crystal & case & functional & remark & ¹³C isotropic hyperfine parameter a_iso [MHz] & ¹³C anisotropic hyperfine parameter b (A∥ = a + 2b) [MHz] \\
\hline
4H-SiC & Pt dopant on a Si site, 4H polytype, charge +1, spin 1/2, on the hexagonal site of Si, about Cs symmetry, nucleus: C with 3 Si at 1.86 to 1.87 Å and 1 Pt at 2.07 Å, 2.07 Å from the atom with the most spin & r²SCAN on HSE06 geometries & in a test radical the isotropic part was over 25% off the all-electron value & 57.7 & 24.0 \\
diamond (C) & complex formed by Be on a lattice site and Mg on a lattice site, charge 0, spin 1, about C3v symmetry, nucleus: C with 4 C at 1.51 to 1.55 Å, 1.51 Å from the atom with the most spin, mean of 6 alike & r²SCAN on HSE06 geometries & in a test radical the isotropic part was over 25% off the all-electron value & -4.64 & 1.51 \\